DFT results

Task: estimate the mTASK result for tetragonal CaNiN in #123.
Answer: electronic density of states near the Fermi level (within about 0.2 eV) 0.433 states/eV per atom and average vF 5.321 10⁵ m/s